DFT results

When ThIr$_{2}$Si$_{2}$ in P4/nmm (+3% biaxial strain parallel to (001), zero out-of-plane strain) is calculated with r²SCAN (remark: without LO-TO splitting), the highest-frequency Γ mode without LO–TO splitting is 400 cm-1. We ran MACE-MPA-0 (machine-learned potential) on Zn$_{4}$S$_{3}$O in P3m1 ((0001)-plane biaxial strain: +1%) and found that its E$_{strained}$ − E$_{unstrained}$ is 1.551 meV per atom and its avg. in-plane stress (+ = tension) is 1.337 GPa. We ran PBE+D3(BJ) on O1-NiO$_{2}$ in P-3m1 ((0001)-plane biaxial strain: -0.75%) and found that its lattice constant a is 2.797 angstrom, its ρ is 5.027 g/cm3, its average nearest-neighbor distance is 1.875 angstrom, its d$_{min}$(O–first shell) is 1.875 angstrom, its longest O–X distance (X = first-shell neighbor) is 1.875 angstrom and its out-of-plane strain ε$_{⊥}$ for the (0001) orientation is 0.625 %. We ran PBE+U on Ba$_{4}$Ti$_{2}$MnO$_{10}$ in I4/mmm and found that its atomic volume is 14 A^3/atom.